First-principles data

## GdCd4O(BO3)3 (No. 8)
DFT-r2SCAN results
mean spins with what they induce (Gd): 7 μB

## MgNiGe2O6 (C2/c)
r2SCAN+U results
mean spins with what they induce (Ni): 2 μB